r2SCAN gives a Si_{Ge} center in hexagonal Mg₃PtAl₃Ge₂ (space group P6̄2m, hexagonal) (1 in 6) (remark: doubtful) an average DOS within approximately ±0.4 eV of the Fermi level of 0.229 states/eV per atom.

r2SCAN predicts that Zn substituting for Mo in Mo3Ir (space group Pm-3n) (1 in 24) has an average DOS within approximately ±0.4 eV of the Fermi level of 0.926 states/eV per atom.

SCAN+rVV10 predicts that rhombohedral Ta₃W (space group R3̄m, rhombohedral) has an average DOS within approximately ±0.4 eV of the Fermi level of 1.042 states/eV per atom.

PBEsol predicts that a V_{P}× center in rhombohedral La₈SbP₃Te₄ (space group R3̄m, rhombohedral) (32-atom cell) has an average DOS within approximately ±0.4 eV of the Fermi level of 0.528 states/eV per atom.

PBEsol predicts that Fe substituting for Ni (4-fold site) in Y2Ni3MnGe4 (space group C222) (1 in 9) (remark: not the ground state) has an average DOS within approximately ±0.4 eV of the Fermi level of 0.547 states/eV per atom, a spin polarization near the Fermi level of -7.01 %, a total spin moment per cell of 6.992 Bohr magnetons and a maximum site-projected spin moment of 2.305 Bohr magnetons.

r2SCAN predicts that trigonal Pt₄S₂Se₅Te (space group P3m1, trigonal) has an average DOS within approximately ±0.4 eV of the Fermi level of 0.248 states/eV per atom.

HSE06 gives a Zr_{La} center in orthorhombic La₂IrIn₈ (space group Cmmm, orthorhombic) (1 in 6) an average DOS within approximately ±0.4 eV of the Fermi level of 0.325 states/eV per atom.

MS-B86bl gives a V_{Al}× center in cubic ScAgCuAl (space group F4̄3m, cubic) (32-atom cell) an average DOS within approximately ±0.4 eV of the Fermi level of 0.416 states/eV per atom.

revTPSS gives a Cd_{In} center in hexagonal Mg₆In₂Ga (space group P6̄2m, hexagonal) (1 in 6) (remark: doubtful) an average DOS within approximately ±0.4 eV of the Fermi level of 0.321 states/eV per atom.

r2SCAN+rVV10 gives an Inᵢ× center in trigonal La₃RhPt₂In₃ (space group P31m, trigonal) (27-atom cell) (remark: doubtful: a label or description may not fit the structure that was computed) an average DOS within approximately ±0.4 eV of the Fermi level of 0.565 states/eV per atom.

optB88-vdW predicts that a Ge_{Al} center in cubic NbRu₂Al (space group Fm3̄m, cubic) (1 in 8) has an average DOS within approximately ±0.4 eV of the Fermi level of 0.305 states/eV per atom.

r2SCAN gives a V_{Hf}× center in cubic Laves phase HfMo₂ (24-atom cell) an average DOS within approximately ±0.4 eV of the Fermi level of 0.748 states/eV per atom.

BEEF-vdW gives Pt3Pd3GeSi2 (space group P3) an average DOS within approximately ±0.4 eV of the Fermi level of 0.221 states/eV per atom.

r2SCAN+D3(BJ)-ATM gives monoclinic Ta₁₀W (space group C2/m, monoclinic) an average DOS within approximately ±0.4 eV of the Fermi level of 1.170 states/eV per atom.

TM predicts that a neutral Ag vacancy (site 2 of 4) in Ag5Cu3 (space group Cm) (32-atom cell) has an average DOS within approximately ±0.4 eV of the Fermi level of 0.293 states/eV per atom.

r2SCAN predicts that triclinic LaAu₃As₂ (space group P1̄, triclinic) has an average DOS within approximately ±0.4 eV of the Fermi level of 0.157 states/eV per atom.